r2SCAN predicts that ZrFeRhGa [F-43m] has a density of states within about 0.2 eV of the Fermi level of 0.102 states/eV per atom.

r2SCAN predicts that WRu3Al2 [P4/mmm] has a density of states within about 0.2 eV of the Fermi level of 0.502 states/eV per atom.

HSEsol gives the (001) face of Ti6C2O [P4_2/mnm] (slab thickness = 18.3 Å) a density of states within about 0.2 eV of the Fermi level of 0.433 states/eV per atom.

HSE06 gives the (010) face of TiCo [Pnma] (slab thickness = 12.2 Å) a density of states within about 0.2 eV of the Fermi level of 0.473 states/eV per atom.